First-principles data

compound	system	method	remark	nuclear quadrupole coupling constant C_Q of ¹⁷O [MHz]	electric field gradient asymmetry parameter
low-density amorphous structure of InGaZnO$_4$ at 4.75 grams per cubic centimetre	O atom (bonded to 2 In and 2 Zn; 3.22 Å from the defect) at an O vacancy holding one H (charge +1; as H on metal; the missing O was bonded to 2 In and 1 Zn; nearest metals In at 1.7 Å, In at 2.4 Å, Ga at 3.1 Å, Zn at 3.3 Å and In at 3.6 Å)	r2SCAN	such values missed their lab check; a learned potential made the glass	2.83	0.17